DFT results

1. OsCu3 [#123]: PBE density 12.49 g/cm³, mean distance to the nearest neighbour 2.582 Å, lattice constant a 2.588 Å, lattice constant c 7.559 Å, mean distance from the Os site to its 12 nearest neighbours 2.650 Å
2. platinum silicide (PtSi) [#216], under an applied pressure of 12 GPa: PBEsol density 10.29 g/cm³, mean distance to the nearest neighbour 2.270 Å, shortest distance from Pt to another atom 2.270 Å [measured: PtSi (MnP type, Pnma) at ambient pressure: density = 12.394 g/cm³ (X-ray density)]
3. La2RuAlO6 [#123]: PBE density 7.033 g/cm³, mean distance to the nearest neighbour 2.080 Å, lattice constant a 3.902 Å, lattice constant c 7.783 Å, mean distance from the Ru site to its 6 nearest neighbours 1.979 Å
4. GeHf3O8 [Pmmm]: PBE density 8.347 g/cm³, lattice constant a 3.169 Å
5. SnC3O8 [#12]: PBE density 3.427 g/cm³, mean distance to the nearest neighbour 1.564 Å, lattice constant a 10.53 Å, lattice constant b 4.878 Å, lattice constant c 5.374 Å, β of the conventional cell 96.77 °
6. vanadium(III) oxyfluoride (VOF) [#62]: LDA density 5.100 g/cm³, mean distance to the nearest neighbour 1.991 Å, lattice constant a 6.947 Å, lattice constant b 3.177 Å, lattice constant c 5.071 Å, shortest distance from V to another atom 1.960 Å [measured: VOF (rutile, P42/mnm): density = 4.41 g/cm³ (X-ray density, X-ray cell)]
7. molybdenum phosphide (MoP) [#194], optimized from the NiAs prototype: PBEsol density 7.454 g/cm³, mean distance to the nearest neighbour 2.441 Å, lattice constant a 3.194 Å, lattice constant c 6.400 Å, shortest distance from Mo to another atom 2.441 Å [measured: MoP (P-6m2): density = 7.34 g/cm³]
8. Sr2GaNbN4 [#99]: PBEsol density 5.505 g/cm³, mean distance to the nearest neighbour 2.081 Å, lattice constant a 3.892 Å, lattice constant c 7.845 Å, mean distance from the Nb site to its first shell of neighbours 1.867 Å
9. ruthenium dioxide (RuO2) [#225]: PBEsol density 8.128 g/cm³, mean distance to the nearest neighbour 2.067 Å, lattice constant a 4.773 Å, shortest distance from Ru to another atom 2.067 Å [measured: RuO2 (tetragonal, P42/mnm): density = 7.05 g/cm³ (298 K)]
10. Mn2Pt2GaBi [#160], alternating spin-up and spin-down (10-10) planes: PBE density 10.76 g/cm³, mean distance to the nearest neighbour 2.598 Å
11. cubic barium zirconate [#221], biaxially strained by -1.5% in the (001) plane: PBE density 6.174 g/cm³, mean distance to the nearest neighbour 2.269 Å, shortest distance from Zr to its first shell of neighbours 2.086 Å, longest distance from Zr to its first shell of neighbours 2.136 Å, strain normal to the (001) plane 0.863 % [measured: unstrained BaZrO3 (cubic perovskite, Pm-3m): density = 6.24 g/cm³]
12. Sn2SbS2Br3 [#36]: rev-vdW-DF2 density 4.688 g/cm³, mean distance to the nearest neighbour 2.705 Å, lattice constant a 4.122 Å, lattice constant b 13.99 Å, lattice constant c 16.29 Å, mean distance from the Br site to its 2 nearest neighbours 2.915 Å
13. Hf2ZrSnS8 [I-42m]: r2SCAN density 5.490 g/cm³, mean distance to the nearest neighbour 2.480 Å, lattice constant a 6.179 Å, lattice constant c 13.05 Å, mean distance from the S site to its first shell of neighbours 2.565 Å
14. SrCaAsI [Pmm2]: PBEsol density 3.175 g/cm³, mean distance to the nearest neighbour 2.912 Å, lattice constant a 4.825 Å, lattice constant b 4.903 Å, lattice constant c 7.286 Å, mean distance from the As site to its 4 nearest neighbours 2.840 Å
15. iron selenide (FeSe) [#186]: rev-vdW-DF2 density 6.923 g/cm³, mean distance to the nearest neighbour 2.290 Å, lattice constant a 3.142 Å, lattice constant c 7.564 Å, shortest distance from Fe to another atom 2.290 Å [measured: FeSe (P4/nmm): density = 6.7 g/cm³ (300 K)]
16. potassium hexafluorocobaltate(III) (K3CoF6) [#225]: PBEsol density 2.899 g/cm³, mean distance to the nearest neighbour 2.207 Å, lattice constant a 8.728 Å, mean distance from the Co site to its 6 nearest neighbours 1.919 Å [measured: density = 3.11 g/cm³ (cubic), a = 8.55 Å (cubic)]
17. YAu2P2 [#139]: PBE density 9.570 g/cm³, mean distance to the nearest neighbour 2.622 Å, lattice constant a 3.962 Å, lattice constant c 12.04 Å, mean distance from the Au site to its 4 nearest neighbours 2.707 Å
18. sulfur (S) [#221]: PBEsol density 3.259 g/cm³, mean distance to the nearest neighbour 2.537 Å, lattice constant a 2.537 Å, mean distance from the S site to its 6 nearest neighbours 2.537 Å [measured: S (phase not stated): density = 2 g/cm³ (293 K, lower of two allotrope values)]
19. WGe2SiO8 [C2/m]: LDA density 7.240 g/cm³, mean distance to the nearest neighbour 1.835 Å, lattice constant a 8.677 Å, lattice constant b 5.875 Å, lattice constant c 4.367 Å, β of the conventional cell 90.76 °
20. Zr5SiN8 [#166]: PBE density 5.491 g/cm³, mean distance to the nearest neighbour 2.056 Å, lattice constant a 6.433 Å, lattice constant c 15.09 Å, mean distance from the Zr site to its first shell of neighbours 2.170 Å
21. Ta3SiC4 [#215], ε_[001] = +1%, uniaxial: r2SCAN density 9.723 g/cm³, mean distance to the nearest neighbour 1.986 Å, shortest distance from Ta to its first shell of neighbours 2.092 Å, longest distance from Ta to its first shell of neighbours 2.093 Å, mean transverse strain -0.362 %
22. rock-salt PbSe [Fm-3m]: r2SCAN density 8.057 g/cm³, mean distance to the nearest neighbour 3.090 Å, lattice constant a 6.179 Å, mean distance from the Pb site to its 6 nearest neighbours 3.090 Å [measured: density = 8.1 g/cm³ (clausthalite, 288 K), a = 6.117 Å (NaCl type, 300 K)]
23. CSi2 [#12]: PBE density 2.817 g/cm³, mean distance to the nearest neighbour 1.819 Å, lattice constant a 11.28 Å, lattice constant b 3.233 Å, lattice constant c 4.891 Å, β of the conventional cell 115.7 °
24. KTlTeCl6 [#129]: LDA density 4.165 g/cm³, mean distance to the nearest neighbour 2.724 Å, lattice constant a 6.905 Å, lattice constant c 9.764 Å
25. silver niobate (AgNbO3) [#15]: PBE density 4.795 g/cm³, mean distance to the nearest neighbour 1.929 Å, lattice constant a 10.94 Å, lattice constant b 10.98 Å, lattice constant c 6.569 Å, β of the conventional cell 119.1 ° [measured: AgNbO3 (phase not stated): density = 6.8 g/cm³ (theoretical (X-ray) density)]
26. Cu2GeSTe2 [#156]: PBEsol density 7.015 g/cm³, mean distance to the nearest neighbour 2.602 Å, lattice constant a 3.775 Å, lattice constant c 9.341 Å, mean distance from the Cu site to its first shell of neighbours 2.609 Å
27. Al2B4N5Sb [#8]: r2SCAN+rVV10 (remark: doubtful: the cells may differ in a second way, such as a distortion that only some of them made, so their differences needn't come from the stated change) density 4.062 g/cm³, mean distance to the nearest neighbour 1.623 Å, lattice constant a 12.11 Å, lattice constant b 2.695 Å, lattice constant c 8.635 Å, β of the conventional cell 123.0 °
28. Ir5Ni [#187]: PBEsol density 20.79 g/cm³, mean distance to the nearest neighbour 2.628 Å, lattice constant a 2.705 Å, lattice constant c 12.85 Å, mean distance from the Ir site to its 12 nearest neighbours 2.687 Å
29. MgZnTe2 [P3m1]: PBE density 4.478 g/cm³, mean distance to the nearest neighbour 2.728 Å, lattice constant a 4.470 Å, lattice constant c 22.17 Å, mean distance from the Te site to its 4 nearest neighbours 2.750 Å
30. platinum disulfide (PtS2) [#164]: PBE+D3(BJ) density 8.315 g/cm³, mean distance to the nearest neighbour 2.392 Å, lattice constant a 3.579 Å, lattice constant c 4.666 Å, mean distance from the S site to its 3 nearest neighbours 2.392 Å [measured: density = 7.66 g/cm³ (hexagonal, powder), a = 3.543, c = 5.039 Å (Cd(OH)2 type, 293 K, X-ray powder diffraction)]
31. aluminum nitride (AlN) [#216], biaxially strained by +1.6% in the (001) plane: PBEsol density 3.203 g/cm³, mean distance to the nearest neighbour 1.904 Å, shortest distance from N to its first shell of neighbours 1.904 Å, longest distance from N to its first shell of neighbours 1.904 Å, strain normal to the (001) plane -1.844 % [measured: unstrained AlN (wurtzite, P63mc): density = 3.2 g/cm³ (technical-grade ceramic, approximate guide value)]
32. Sn2Ge3C3 [P3m1]: r2SCAN density 6.021 g/cm³, mean distance to the nearest neighbour 2.005 Å, lattice constant a 3.586 Å, lattice constant c 12.17 Å, mean distance from the C site to its 4 nearest neighbours 2.080 Å